orthorhombic Sb2Se3 (Pnma), vanadium (V, which isn't a vacancy) on Sb's site, on the 4c site with 5 Se neighbours at a mean 2.84 Å
functional: DD-RSH-CAM
remark: this method missed its lab check on levels
0–0 transition energy for electron capture starting from charge state 0: 0.93 eV
dFC (electron capture, initial charge state 0): 0.44 eV
average phonon energy for electron capture in charge state 0: 21 meV
Huang–Rhys factor (lower bound) for electron capture in the 0 charge state: 20.8
classical ΔEb for nonradiative electron capture at charge 0: 0.13 eV
PL band maximum ħω_max for radiative capture of a CBM electron in charge state 0: 0.49 eV

an extra Sb atom in amorphous AlN, charge -1, Fermi level at mid-gap, mean over cells' lowest sites
functional: DD-PBE0 on r2SCAN geometries
remark: not checked against measurements; a learned potential made the glass
formation energy with μ_Sb set to the energy of an isolated Sb atom: 1.50 eV

amorphous Ga-Zn oxide (Ga:Zn = 5:1), O atom (bonded to 3 Ga; 3.76 Å from the defect) at interstitial H (charge +1; as a hydroxyl; nearest metals Ga at 2.3 Å, Ga at 2.4 Å, Ga at 2.6 Å, Zn at 2.6 Å and Ga at 3.1 Å)
functional: HSE06 on r2SCAN geometries
remark: such values missed their lab check; a learned potential made the glass
C_Q(¹⁷O): 5.89 MHz

Si/Ti-terminated Ti5Si3(0001) with N at the transition state for inward diffusion, 2.1 N atoms per nm², between the lowest-energy surface and subsurface (depth ≤ 2.15 Å) sites
functional: rev-vdW-DF2
N vib. freq. (fixed host, lower of 2 modes ⊥ to path): 371 cm⁻¹
higher of the two N vibrational frequencies perpendicular to the path (host atoms fixed): 693 cm⁻¹

diffusion of the N vacancy along the Σ5 (210)[001] symmetric tilt grain boundary in rock-salt TiN
functional: DFT-PBEsol
remark: not checked against measurements
activation energy for migration along [001]: 2.50 eV
activation energy for migration along [1-20]: 2.67 eV
lowest activation energy for migration along the boundary minus that in the bulk: -1.21 eV
migration barrier in the easiest direction minus the bulk's, plus the segregation energy: -1.23 eV

hydroxylated wurtzite ZnO(10-10), with 3.0 terminal OH, 3.0 bridging OH and 3.0 H2O per nm², etch step *Zn + *OH + HBr(g) → *Zn-Br + H2O(g) (HBr turning OH into H2O), 1.34 nm² supercell
functional: r2SCAN+rVV10
Δμ per cell along the outward normal (final minus initial surface, any gaseous product removed): -0.26 e Å

(CH3)2NH adsorbed on the clean Ni(100) surface, intact molecule, surface coverage 1.04 nm^-2
functional: vdW-DF2
remark: the same calculation in r2SCAN+rVV10 missed its lab check
adsorption energy, negative when adsorption is favourable: -1.02 eV

HCO adsorbed on Ru(0001) precovered with 5.9 CH3 per nm², 1.02 nm² cell
functional: optB88-vdW//rev-vdW-DF2
remark: the same calculation in rev-vdW-DF2 missed its lab check on clean surfaces; an adsorbed state may be short-lived
E_form (ref. CH4(g), H2O(g), H2(g)): 1.00 eV
change in adsorbate binding energy from the clean surface (positive = weakened, negative = strengthened): -0.13 eV

α-cristobalite SiO2(101) surface with 2.4 OSi(CH3)3 and 2.4 OH groups per nm², C atom (in a molecule with no bond to the surface; bonded to 3 H and N; one of 4 alike) of intact adsorbed Mo(NtBu)2(NMe2)2, at a coverage of 0.61/nm²
functional: r2SCAN ΔSCF on r2SCAN+rVV10 geometries
remark: its lab check passed, but had no case like this; one of several forms of this termination
EB(C 1s) (adsorbate-free surface E_vac = 0, calibrated to one experimental line): 289.91 eV

copper (Fm-3m), substitutional Mn-Si pair (both on Cu sites), separated by 4.40 Å, their lattice sites by 4.37 Å, 2 host atoms adjacent to both, 108-site supercell
functional: DFT-r2SCAN
remark: this method missed its lab check on indium's pairs in Cu and Ag
binding energy (positive for attraction): 0.000 eV

unpassivated a-Al2O3, one impact of a neutral 35 eV Ar atom, normal incidence, impact line 0.79 Å from an O atom 0.6 Å below the top and 0.88 Å from an Al atom 1.2 Å below the top, slab at 0 K, at peak force on the projectile
functional: r2SCAN+rVV10 on r2SCAN geometries
remark: not checked against measurements; one trajectory, not a mean; a learned potential made the glass
potential energy referenced to the undisturbed surface and a distant projectile: 17.42 eV

bixbyite indium sesquioxide (Ia-3), V_In-Ti_In complex, on In bonded to 6 O at 2.18 Å on average and In bonded to 6 O at 2.19 Å on average, magnetization 1 μB per cell at charge +1 and 0 μB per cell at charge 0
functional: HSE06 + one-dimensional multiphonon theory
remark: one charge is never the lowest (negative U); the host also self-traps holes; from an extrapolated curve; such values missed their lab check badly, and real capture can be far faster
direct multiphonon-emission cross section for valence-band hole capture at 300 K, q = 0: 1.1e-15 cm²
direct multiphonon-emission cross section for valence-band hole capture at 150 K, q = 0: 1.1e-15 cm²
direct multiphonon-emission cross section for valence-band hole capture at 450 K, q = 0: 1.1e-15 cm²
nonradiative hole capture coefficient at 300 K, direct multiphonon emission, for a centre initially in charge state 0: 5.8e-09 cm³/s
apparent activation energy Eσ for hole capture at charge 0, from the cross-section near 300 K: 0.00 eV

amorphous oxide of In and Zn in the atomic ratio 2:1, In atom (bonded to 6 O at 2.07 to 2.42 Å), no defects, quench #8
functional: HSE06 on r2SCAN geometries
remark: such values missed their lab check, which had only other elements; a learned potential made the glass
¹¹⁵In quadrupolar coupling constant C_Q: 176 MHz

anatase titania (I4_1/amd), point defect Cu_Ti, overall spin moment 5 μB when the defect charge is +2, 4 μB when it is +1
functional: DFT-r2SCAN
remark: the same atoms are lower as another defect; the host itself traps this carrier about as well; this method missed its lab check
double donor level (+/2+) above Ev: 0.06 eV
double donor level (+/2+) below Ec: 2.46 eV

wurtzite GaN (P63mc), Ca on Ga's site next to interstitial F, in its lowest form at each charge
functional: DFT-HSE06
remark: not checked against measurements
relaxation volume at charge -2, Fermi level at the top of the valence band: 19.2 Å³
relaxation volume ΔV_rel of the -2 charge state, Fermi energy at the conduction band edge: 7.0 Å³
dE_f/dε_∥ ((001) biaxial strain, tension positive, charge state -2, EF = E_VBM): -357 meV/%
minimum ∂E_form/∂ε over orientations, uniaxial tension along [100] with lateral relaxation, charge state -2, Fermi level at Ev: -130 meV/%
formation energy change per unit tensile strain under [100] uniaxial stress, highest value over orientations, q = -2, EF at the valence band maximum: -104 meV/%

niobium phosphide (I4_1md), substrate-free layer, 1.09 nm thick, parallel to the (112) plane, 10 atomic layers thick, inequivalent surfaces, Nb-terminated top covered by an ordered nitrogen overlayer at 3.4 atoms nm⁻²
functional: RPBE on rescaled r2SCAN geometries
remark: not checked against measurements
E_ads per N atom (vs. ½ N2, negative = exothermic, ZPE excluded): -0.56 eV